{"formula": "Sc2Hf2N3 (scandium hafnium nitride)", "sg": "No. 12", "xc": "DFT (r2SCAN)", "lattice constant a [Å]": 10.66, "lattice constant b [Å]": 3.199, "lattice constant c [Å]": 5.525, "density [g/cm³]": 8.770, "mean distance to the nearest neighbour [Å]": 2.205, "β of the conventional cell [°]": 100.7}
{"formula": "Zr4CN3", "sg": "No. 123", "xc": "rVV10", "remark": "doubtful: it includes the strain energy of another functional's geometry", "formation energy [eV per atom]": -1.60}
{"formula": "Bi3S4 (bismuth sulfide)", "sg": "No. 166", "case": "sheet, number of layers: 2", "xc": "r2SCAN+D3(BJ)", "mean distance to the nearest neighbour [Å]": 2.780, "height between the outermost atoms [Å]": 21.58, "mean spacing of the layers [Å]": 12.16}
{"formula": "KAs2", "sg": "C2/m", "case": "Cs substituting for K, 1 in 12", "xc": "hybrid DFT (HSE06)", "theoretical widest gap near the Fermi level [eV]": 1.053, "theoretical gap between filled and empty levels [eV]": 1.053}
{"formula": "Mg2Zn2Se3Te", "sg": "Cm", "case": "neutral Te vacancy, 32-atom cell, from the pure elements", "xc": "DFT (LDA)", "remark": "doubtful: it includes the strain energy of another functional's geometry", "formation energy [eV]": 3.34}
{"formula": "Y2Ru3CoSi4 (yttrium ruthenium cobalt silicide)", "sg": "No. 115", "case": "neutral Ru vacancy defect (site 2 of 3), 30-atom host supercell", "xc": "DFT (r2SCAN)", "mean outward shift of the defect site's first shell of neighbours [Å]": -0.029, "largest shift of a host atom [Å]": 0.031}
{"formula": "intermetallic MnCuGa", "sg": "No. 189", "xc": "PET-OMat-S (machine-learned potential)", "remark": "without LO-TO splitting", "highest zone-center phonon [cm⁻¹]": 231}
{"formula": "L12 Pd3Sn", "sg": "Pm-3m", "xc": "PBEsol+DMFT", "largest lasting moment of a d shell in the paramagnet [μB]": 0.000, "largest instantaneous moment of a d shell [μB]": 0.673}
{"formula": "intermetallic La2Pt4NiGa3", "sg": "No. 21", "case": "Ga-site Si (5-fold site), substituted fraction x = 1/9", "xc": "hybrid DFT (HSE06)", "substitution energy [eV]": -0.63}
{"formula": "Ba3Fe2SnO9 (barium iron tin oxide)", "sg": "No. 164", "xc": "DFT (r2SCAN)", "theoretical band gap [eV]": 0.00}
{"formula": "Mg2OS", "sg": "Pmmn", "case": "neutral S interstitial, 32-atom cell, from the pure elements", "xc": "PET-OMat-S+D3(BJ) (machine-learned potential)", "formation energy [eV]": 2.34}
{"formula": "Sn6SiO8", "sg": "No. 119", "case": "Sn-site Tl, substituted fraction x = 1/12", "xc": "optB88-vdW", "theoretical widest gap near the Fermi level [eV]": 1.237, "theoretical gap between filled and empty levels [eV]": 0.000}